Calculated properties

Compound; Symmetry; Case; Functional; Remark; Surface energy per unit area [J m⁻²]
orthorhombic barium hafnium sulfide (0 0 1) surface; #62; t_film = 6.9 Å; r2SCAN meta-GGA; doubtful: it includes the strain energy of another functional's geometry; 0.58
tetragonal BrK3O (1 0 1) surface; #127; t_film = 10.6 Å; HSE06 hybrid DFT; -; 0.31
monoclinic Co4FeNi8 (0 0 1) surface; #12; t_film = 10.1 Å; r2SCAN meta-GGA; -; 2.73
cubic InNiPdY (1 1 0) surface; #216; t_film = 4.6 Å; DFT (PBEsol); -; 1.08
tetragonal AlIn8 (1 0 0) surface; #139; t_film = 15.2 Å; DFT-LDA; doubtful: it includes the strain energy of another functional's geometry; 0.56
orthorhombic BiCaRh (1 0 0) surface; #62; t_film = 3.6 Å; DFT (PBEsol); -; 0.78
tetragonal CaLa4N4 (0 0 1) surface; #87; t_film = 5.3 Å; HSE06 hybrid DFT; doubtful: it includes the strain energy of another functional's geometry; 0.33
rhombohedral CHf2Mg (11-20) surface; #166; t_film = 6.5 Å; r2SCAN meta-GGA; -; 2.17
monoclinic Ag2Pd5 (0 0 1) surface; #15; t_film = 10.7 Å; r2SCAN-L; doubtful: it includes the strain energy of another functional's geometry; 1.48
tetragonal FeIr2Rh (1 0 0) surface; #139; t_film = 5.7 Å; r2SCAN+rVV10; -; 3.29
tetragonal PPd4Si (1 1 0) surface; #141; t_film = 8.0 Å; r2SCAN meta-GGA; -; 1.06
hexagonal GeTaW (10-10) surface; #189; t_film = 12.2 Å; r2SCAN meta-GGA; -; 2.54
trigonal Cl3Li6N (11-20) surface; #164; t_film = 5.4 Å; HSE06 hybrid DFT; -; 0.41
orthorhombic Cu2NiO3 (0 1 0) surface; #59; t_film = 9.3 Å; MACE-MPA-0 (machine-learned potential); not the ground state; 1.12
monoclinic AuPt2Zn6 (0 1 0) surface; #12; t_film = 5.7 Å; r2SCAN meta-GGA; -; 1.36
tetragonal Cu2TaZn3 (1 1 0) surface; #123; t_film = 4.0 Å; DFT (PBEsol); -; 1.69
monoclinic PtSc2Sn (0 1 0) surface; #11; t_film = 4.4 Å; DFT (PBEsol); -; 1.36
trigonal In6Pd2Rh (10-10) surface; #164; t_film = 7.8 Å; DFT (PBEsol); -; 1.07
hexagonal InPdTi (10-10) surface; #194; t_film = 16.0 Å; r2SCAN meta-GGA; -; 1.72
Mo2C; Pnnm; (110) surface, 10.4 Å film; HISS; doubtful: it includes the strain energy of another functional's geometry; 3.04
orthorhombic Hg2O3Zn (1 0 0) surface; #36; t_film = 15.8 Å; r2SCAN meta-GGA; -; 0.55
TiCoGeSi; Pmn21; (100) surface, 3.8 Å film; r2SCAN+rVV10; doubtful: it includes the strain energy of another functional's geometry; 1.70
millerite (nickel sulphide); #160; (11-20) surface, t_film = 9.4 Å; DFT (PBEsol); -; 0.81
monoclinic BaGa2Mg3 (1 1 0) surface; #12; t_film = 8.8 Å; DFT (PBEsol); -; 0.89